DFT results

O vacancy in the near-interface region of crystalline monoclinic ZrO₂(001) on amorphous SiO₂, z = 3.5 Å into a-SiO₂ (z = 0 at interface 2), bonding neighbors: 2 Si / DFT (r2SCAN) (remark: one site in one model; a nearby site is lower; a lower state of another sort isn't counted; includes a wider rearrangement of the stack; the same calculation in HSE06 missed its lab check) / Fermi level above the monoclinic ZrO₂ VBM at which charge states +2 and 0 have equal formation energy: 1.44 eV